Computed values

gas-phase proton-transfer reaction W(NH$_2$)$_2$Cl$_4$ + NH$_3$ → W(NH$_2$)$_3$Cl$_3$ + HCl by ωB97X-D3(BJ) -> entropy of the singlet transition state for step 1 of 2 relative to the separated reactants at 298 K and 1 bar -157.9 J/(mol K), ΔZPE‡ relative to separated reactants (singlet path, step 1 of 2) 9.5 kJ mol⁻¹
hexagonal BN, complex of a magnesium dopant on a boron site and hydrogen in an interstitial position, at the measured lattice, charge +1, C1 but nearly Cs symmetry, local vibrational mode: the only one, mainly a stretch of N-H by r2SCAN -> 1D anharmonic fundamental frequency along this mode 3275 cm^-1, anharmonic v = 0 → 2 transition wavenumber 6391 cm^-1, anharmonically corrected fundamental band position after H-to-D exchange 2426 cm^-1, anharmonic H/D frequency ratio 1.350, anharmonic frequency shift relative to the harmonic value -4.5 %
β-ZrF4(-111), reaction Zr* + 4 F* + 4 C2H6(g) → Zr vacancy + Zr(C2H5)4(g) + 4 HF(g) at a top Zr atom (originally bonded to 6 F), 1.80 nm² cell by HSE06-D3(BJ)//r2SCAN+rVV10 (remark: r2SCAN+rVV10 missed its lab check on which materials etch) -> overall energy of reaction per atom etched 12.26 eV
amorphous In-Zn oxide (In:Zn = 1:1), Zn atom (bonded to 4 O; 3.54 Å from the defect) (the higher in coupling of 2 such) at an O vacancy (charge +2; the missing O was bonded to 1 In and 2 Zn; nearest metals Zn at 2.0 Å, In at 2.1 Å, Zn at 2.4 Å, Zn at 3.4 Å and Zn at 3.4 Å) by HSE06 on r2SCAN geometries (remark: such values missed their lab check; a learned potential made the glass; includes a lasting rearrangement of the glass) -> QCC C_Q for Zn-67 22.1 MHz
amorphous In-Ga-Zn oxide (In:Ga:Zn = 2:1:2), Ga atom (bonded to 4 O; 3.60 Å from the defect) at interstitial H (charge -1; as a hydroxyl; nearest metals Zn at 2.3 Å, Zn at 2.4 Å, In at 2.4 Å, Zn at 2.5 Å and Ga at 3.3 Å) by HSE06 on r2SCAN geometries (remark: such values missed their lab check; a learned potential made the glass; it may ionize in a larger cell; metals trap two of the electrons, and in HSE06 such forms are almost never as stable as charge +1; the sign means little, as η is near 1) -> ⁷¹Ga quadrupolar coupling constant C_Q -8.6 MHz
SiHF$_3$/Pt(111) by optB88-vdW//rev-vdW-DF2 (remark: the same calculation in rev-vdW-DF2 missed its lab check on binding energies; some starts fell apart, so it may be short-lived) -> ΔG of adsorption at 200 °C and a pressure of 10 Pa, harmonic adsorbate model 0.79 eV, ΔG of adsorption at 300 °C and a pressure of 10 Pa, harmonic adsorbate model 1.00 eV, ΔG of adsorption at 400 °C and a pressure of 10 Pa, harmonic adsorbate model 1.21 eV
surface reaction SiH$_2$I$_2$* → SiH$_2$I* + I* on silicon-terminated CoSi$_2$(111) precovered with 1.3 iPr-amd/nm², 1.49 nm² cell, iPr-amd: N,N'-diisopropylacetamidinate by RPBE//rev-vdW-DF2 -> E$_{TS}$ − E(separately adsorbed products) 1.64 eV, E$_{TS}$ relative to the gas-phase reactant 1.83 eV
wurtzite GaN [P63mc], In on Ga's site next to a vacancy of Ga, charge -1, spin 1, about Cs symmetry, nucleus: Ga with 4 N at 1.92 to 1.95 Å, 1.93 Å from the atom with the most spin, mean of 2 alike by PBEsol on HSE06 geometries (remark: the isotropic part lacks core polarization) -> A$_{iso}$(⁶⁹Ga) -38.9 MHz, axial hyperfine coupling constant b of ⁶⁹Ga (with A∥ = a + 2b) 1.65 MHz
Si(110):H (1 H per top Si), etch step (*Si)(*SiH)2Si(OH) + H2O(g) + NH3(g) → (*SiH)2Si(OH)2 + *SiH + NH3(g) (H2O breaking the Si-Si back bond, with NH3 as the proton's relay), simulation box with 1.25 nm² in-plane area by r2SCAN+rVV10 -> d(Si–O) of the new bond in the product 1.66 Å, d(Si–H) of the new bond in the product 1.49 Å
hydroxylated monoclinic HfO$_2$($\bar{1}$11) surface carrying 2.3 terminal and 2.3 bridging OH per nm², modified by F substitution of OH at 3.1 per nm², recoil ejection of HfF from the surface, outward normal kick, whole HfF moiety, anchored by 5 Hf-O and 1 Hf-F bonds, Hf 1.85 Å below the highest atom, 1.31 nm² cell, 0 K by r2SCAN molecular dynamics (remark: not checked against measurements; may be off, as the trajectory didn't conserve energy well; the threshold for a recoil of one of its atoms alone could be quite different) -> E$_{th}$ for ejection of Hf as HfF$_2$O 22.0 eV
Ir(111) + 8.8 O nm⁻² (terrace), etch step *IrO2 + *O → IrO3(g) (the Ir is an adatom, and takes O from the terrace), periodic surface cell, 1.02 nm² in area by r2SCAN+rVV10 (remark: not checked against measurements; its electronic state is in doubt; the open-shell product is less sure) -> ΔE to the separated products 2.51 eV, ΔE$_{des}$ of the gaseous product 2.61 eV, negative of the adsorption energy of the gaseous product in its most stable adsorbed form found 2.91 eV
elementary step HCOOH* → CHOH* + O* on CH$_2$CHCH$_2$-covered Mo(321) with 2.7 preadsorbed CH$_2$CHCH$_2$ per nm², slab area 1.11 × 10⁻¹⁴ cm² per cell by RPBE//rev-vdW-DF2 -> intrinsic activation energy of the surface step, from the adsorbed reactant 0.23 eV, E$_{TS}$ − E(separately adsorbed products) 1.16 eV, ΔE$_a$,app (covered − clean), with gas-phase reference states 0.01 eV
monoclinic ZrO$_2$ [P2$_1$/c, #14], nitrogen in an interstitial position, total magnetization (μB): 0 for q = -1, 1 for q = -2 by HSE06 (remark: a lower electronic state was found; one charge is never the lowest (negative U); one vibration describes it poorly; from an extrapolated curve; such values missed their lab check) -> Huang–Rhys S of the final charge state -2 after a vertical transition at the geometry of charge state -1 84
c-SrTiO$_3$:La (Pm-3m) with La_Sr on 6.25% of Sr sites, 1.0×10²¹ cm⁻³, periodic neutral impurities, r2SCAN lattice of the undoped host, spin-orbit coupling neglected by LAK on r2SCAN geometries (remark: not checked against measurements; forms that distort the whole host were lower) -> E$_V$(doped) − E$_V$(undoped) with the host cores aligned -0.059 eV, spectral weight retained by the valence band edge 99 %, percentage contribution of lanthanum to the valence band maximum (VBM) 0.2 %, shift of the conduction band minimum on doping, referenced to the host atomic cores 0.058 eV, retained spectral weight at the conduction band minimum (CBM) 100 %, La contribution to the conduction band minimum 0.2 %
tetragonal W$_2$N [I4$_1$/amd, #141], unsupported nanowire of diameter 0.78 nm with its axis along [110], made, 24 atoms per unit cell, composition W$_{16}$N$_8$, T = 300 K, transport along the wire axis by PBEsol + non-self-consistent spin-orbit coupling on rescaled r2SCAN geometries (remark: not checked against measurements; partly reconstructed from the ideal cut; functionals differ widely on its moments; its moments gain little, and may vanish with more k-points; run without spin, though it may be magnetic) -> ballistic electrical conductance for a chemical potential shift of -0.2 eV 1.75 G₀, ballistic electrical conductance for a chemical potential shift of -0.1 eV 1.87 G₀, ballistic electrical conductance for a chemical potential shift of +0.1 eV 1.60 G₀, ballistic electrical conductance for a chemical potential shift of +0.2 eV 1.97 G₀
a shorted capacitor of polar (Pca21) Hf0.5Zr0.5O2 (001) between Mo(110) electrodes, 8 cation planes thick, ordered alloy, bcc Mo strained to fit the film, abrupt single-domain model, polarization counted from cubic fluorite, polarized from bottom to top, with one added O atom between cation planes 1 and 2 from the bottom, one per 79 Å², neutral cell by r2SCAN+rVV10 (remark: not checked against measurements; the defect may be spread over several sites) -> relaxed nearest-neighbor O–Zr distance for the added O 2.19 Å, distance from the added O to the nearest O (after relaxation) 2.34 Å, relaxed nearest-neighbor O–Hf distance for the added O 2.03 Å
SiH3CH3 adsorbed on Si-terminated C54-TiSi2(111) precovered with 17.6 Ti per nm², 1.36 nm² cell by rev-vdW-DF2 (remark: the program warned about an electronic state; an adsorbed state may be short-lived; it may split as it lands) -> work-function difference between the surface with and without the adsorbate 0.00 eV, upper end of the adsorbate's harmonic vibrational spectrum 3018 cm^-1
GaSb (space group F-43m) doped with 5.5×10²⁰ cm⁻³ Cd occupying 3.12% of the Ga sublattice, non-SOC calculation, ordered array of charge-neutral dopants, undoped r2SCAN+rVV10 cell parameters by LAK on r2SCAN geometries (remark: not checked against measurements) -> E$_c$(L) − E$_{CBM}$ in the undoped host 0.126 eV, doping-induced shift of the L valley relative to the conduction band edge -0.006 eV, conduction valley offset ΔE$_Δ$ from the band edge at k/k$_X$ = 0.81 in the undoped crystal 0.455 eV, Δ-valley shift with respect to the CB edge due to doping (valley at 0.81 of Γ→X) -0.002 eV
Ga on Si's site near the interface of pseudomorphic Si0.75Ge0.25 on Si(001), d = 2.0 Å into Si from interface 1, 4 bonded Si neighbours by HSE06 (remark: one site in one model; shallow levels aren't counted) -> charge state stable throughout the band gap of Si$_{0.75}$Ge$_{0.25}$ -1 e
diffusion of the pair of substitutional B and a vacancy on Si sites along the (112)[1-10] symmetric tilt grain boundary in C11b WSi2 by r2SCAN (remark: not checked against measurements; a lower path may exist) -> diffusion barrier along [11$\bar{1}$] 2.73 eV, excess migration barrier over bulk for the easiest direction 2.04 eV, migration barrier in the easiest direction minus the bulk's, plus the segregation energy -1.08 eV
alpha-Al2O3 [R-3c], Mg on Al's site next to Zn on Al's site, in its lowest form at each charge by r2SCAN (remark: its two charges lie on unlike sites or axes; not checked against measurements) -> ε(-1/0) − E$_v$ 0.57 eV, dε(0/-1)/dP, referenced to the VBM 3 meV/GPa, d[E$_C$ − ε(0/-1)]/dP 47 meV/GPa
w-AlN, complex of a zinc dopant on an aluminum site and hydrogen in an interstitial position, total magnetic moment 0 μB for q = 0 and 1 μB for q = -1, metastable configuration at q = 0 by HISS (remark: one charge is never the lowest (negative U); one vibration describes it poorly; from an extrapolated curve; such values missed their lab check) -> Huang–Rhys S of the final charge state -1 after a vertical transition at the geometry of charge state 0 110
As$_2$Se$_3$ in the amorphous state, one CH4 molecule, guest in the most stable position of one cell, its centre 2.63 Å from the nearest atom of the empty glass, nearest guest–host pair H–Se at 2.70 Å by PBE0-D3(BJ) on r2SCAN+rVV10 geometries (remark: not checked against measurements; a learned potential made the glass) -> binding energy of the dissolved species in the host (free gas as zero, negative if bound) -0.14 eV
Ge(111):H (1 H per top Ge), etch step (*Ge)SiHF2 → *GeH + SiF2(g) (SiF2 leaving), simulation box with 1.25 nm² in-plane area by HSE06-D3(BJ)//r2SCAN+rVV10 (remark: its k-points omit Γ, so the gap may be too wide) -> calculated electronic gap of the starting thin slab model, counting surface states 1.82 eV, highest occupied orbital energy of the initial slab on the absolute vacuum scale -5.10 eV, position of the slab's lowest empty level prior to reaction, with the vacuum level set to zero -3.28 eV, calculated gap between the highest occupied and lowest unoccupied levels of the thin slab at the TS, including surface states 1.72 eV, calculated thin-slab band gap including surface states after the reaction step and removal of any gaseous product 1.82 eV, top of the slab's occupied states relative to vacuum at the end of the step, with any evolved gas removed -4.87 eV
β-Si3N4(0001) with 6.0 NH2 and 6.0 NH per nm², reaction N-H* + N-Ti(NMe2)3* → (N)2Ti(NMe2)2* + HNMe2 (later ligand exchange; following N-H* + Ti(NMe2)4 → N-Ti(NMe2)3* + HNMe2; the grafted Ti is bonded to one NH of the surface), 1.50 nm² cell by transition-state theory on HSE06-D3(BJ)//r2SCAN+rVV10 (remark: r2SCAN+rVV10 missed its lab check on barriers; may be largely strain) -> log_10 of the elementary rate constant k in s⁻¹ for passage over the barrier at T = 100 °C -2.5, log_10 of the elementary rate constant k in s⁻¹ for passage over the barrier at T = 200 °C 0.7, log_10 of the elementary rate constant k in s⁻¹ for passage over the barrier at T = 300 °C 2.8, log_10 of the elementary rate constant k in s⁻¹ for passage over the barrier at T = 400 °C 4.3
Ni(PF$_3$)$_4$ on the Al-terminated (100) surface of NiAl by detailed balance with unit sticking on rev-vdW-DF2 (remark: this method missed its lab check on binding energies; some starts fell apart, so it may be short-lived) -> log10 of the rate constant for desorption in s⁻¹ at 200 °C 13.0, log10 of the rate constant for desorption in s⁻¹ at 300 °C 13.6, log10 of the rate constant for desorption in s⁻¹ at 400 °C 14.0
aqueous cleavage of the Ga-O bond of Ga(OH)2(H2O)-OZn(OH)(H2O)2 (a cluster model of an oxide of In, Ga, Zn or Sn, such as IGZO or ITO) by H2O2 (keeping its O-O bond), 3 additional explicit water molecules, 1 M etchant, pathway in which the metal first binds the incoming group by ωB97M-V/C-PCM//B3LYP-D4 (remark: this method missed its lab check; the change with temperature is unreliable; the metal has fewer neighbors than in many solids, so may react far more easily than its film; the metal may hold too few waters; ωB97M-V's barriers on metals are below measured ones; forms with a further bridge, which can be much lower, were left out) -> log10 of the reaction rate per bond in 1/s from the Eyring equation at 80 °C with 1 M etchant 6.7
an extra Ni atom in organosilicate glass (SiCOH) with one methyl group to three Si, charge +2, Fermi level at mid-gap, mean over cells' lowest sites by DD-PBE0 on r2SCAN geometries (remark: not checked against measurements; the glass is a bond-switching model) -> E$_{sol}$ vs. isolated Ni atom -0.76 eV
amorphous In-Ga oxide (In:Ga = 1:5), O atom (bonded to 3 Ga; 2.72 Å from the defect) at an O vacancy holding one H (charge -1; as H on metal; the missing O was bonded to 3 Ga; nearest metals Ga at 1.7 Å, Ga at 1.8 Å, Ga at 2.2 Å, In at 3.2 Å and Ga at 3.4 Å) by r2SCAN (remark: not checked against measurements; a learned potential made the glass; metals trap two of the electrons, and in HSE06 such forms are almost never as stable as charge +1; without the cell's charged background, about 0.2 eV higher per unit of positive charge; with the core hole its sign may differ) -> initial-state O 1s core-level binding energy shift relative to the O average in the defect-free film 0.23 eV, O 1s BE shift (initial state only, same atom, defective minus pristine) 0.18 eV
cubic TaC [Fm$\bar{3}$m, #225], vacancy-mediated potassium diffusion, occupying the Ta lattice site, associated with a missing Ta atom by RPBE on r2SCAN geometries (remark: the same calculation in r2SCAN missed its lab check) -> diffusion activation energy at constant vacancy concentration 5.18 eV
OH-terminated amorphous InGaZnO$_4$ (6.9 OH nm⁻²), band of the twist of CH2 bonded to C and N (mixed with the rock of CH3 bonded to C; the lower in wavenumber of 2 such; one mode per cell) at the reacting site before the step O-SiH2(NEt2)* + H2O → O-SiH2(OH)* + HNEt2 (earlier: SiH2(NEt2)2 binds at O-H and loses NEt2 as HNEt2), computational cell 1.2 nm² in area by PBEsol (remark: not checked against measurements; one small patch, and a learned potential made the glass) -> IR intensity per cell with the field normal to the surface 3.4 km/mol
4H-SiC, complex of a phosphorus dopant on a silicon site and a vanadium dopant on a silicon site, 4H polytype, charge +1, spin 1/2, on the quasi-cubic site of Si and the quasi-cubic site of Si, about C1 symmetry, nucleus: Si with 4 C at 1.87 to 1.89 Å, 3.15 Å from the atom with the most spin by HSE06 (remark: the isotropic part lacks core polarization) -> isotropic hyperfine constant a(²⁹Si) -27.9 MHz, axial component b of the ²⁹Si hyperfine tensor (A∥ = a + 2b) -1.90 MHz